{"formula": "YSc4GaN6", "sg": "Cm", "xc": "DFT (r2SCAN)", "hole mass (harmonic mean over directions) [m_e]": 0.645}
{"formula": "orthorhombic AgMo", "sg": "Cmmm", "case": "(001) biaxial strain, ε = -0.8%", "xc": "DFT-PBEsol", "volume [Å³/atom]": 16}
{"formula": "C14 Cr2Ta", "case": "under an applied pressure of 20 GPa", "xc": "DFT-PBE", "density of states within about 0.4 eV of the Fermi level [states/eV per atom]": 0.913}
{"formula": "hexagonal TiSiC2", "sg": "P63mc", "xc": "PBE+SOC", "mean electron effective mass [m_e]": 0.42}
{"formula": "Sc2Se2Te", "case": "sheet", "xc": "DFT-PBEsol", "remark": "doubtful", "electron affinity [eV]": 4.9}
{"formula": "GaAlO3", "sg": "Cm", "case": "-2% uniaxial strain along [001]", "xc": "PET-MAD-S 1.6 (machine-learned potential)", "volume [Å³/atom]": 10}
{"formula": "hexagonal Ni3Ti3Ge2Si", "sg": "P-6", "xc": "DFT-PBEsol", "density of states within about 0.2 eV of the Fermi level [states/eV per atom]": 0.628}
{"formula": "LiAl2", "sg": "Fm-3m", "xc": "WC", "formation energy [eV/atom]": 0.2}
{"formula": "BaSrRuO4", "sg": "I4mm", "case": "+2% biaxial strain in the (001) plane", "xc": "PET-MAD-S 1.6 (machine-learned potential)", "energy relative to the unstrained cell [meV/atom]": 9.572, "mean in-plane stress, positive in tension [GPa]": 5.130}
{"formula": "hexagonal VWP2Cl2", "sg": "P-6m2", "xc": "rev-vdW-DF2", "volume [Å³/atom]": 17}
{"formula": "RuPdNi2Ge4", "sg": "Pm", "case": "+1.5% biaxial strain in the (001) plane, other dimensions held", "xc": "DFT (r2SCAN)", "mean distance to the nearest neighbour [Å]": 2.423, "shortest distance from Ge to its first shell of neighbours [Å]": 2.382, "longest distance from Ge to its first shell of neighbours [Å]": 2.930}
{"formula": "GeBi2Te4", "case": "sheet, +4% biaxial strain in its plane", "xc": "PET-OMat-S (machine-learned potential)", "energy relative to the unstrained cell [meV/atom]": 17.36, "mean in-plane stress, positive in tension [N/m]": 2.827}
{"formula": "orthorhombic VTaO5", "sg": "Cmcm", "xc": "hybrid DFT (HSE06)", "calculated smallest direct gap [eV]": 2.176}
{"formula": "orthorhombic Ba2Mn2Sb3Bi", "sg": "Immm", "xc": "PET-OMat-S (machine-learned potential)", "formation energy [eV/atom]": -0.4}
{"formula": "trigonal ordered Cd0.5Hg0.25Zn0.25S", "sg": "P3m1", "case": "uniaxially strained by -3% along [11-20]", "xc": "DFT-PBEsol", "volume [Å³/atom]": 23}
{"formula": "orthorhombic ZrPbO3", "sg": "Amm2", "case": "[001]–[010] shear strain: +2.25%", "xc": "mBJ", "calculated band gap [eV]": 3.7}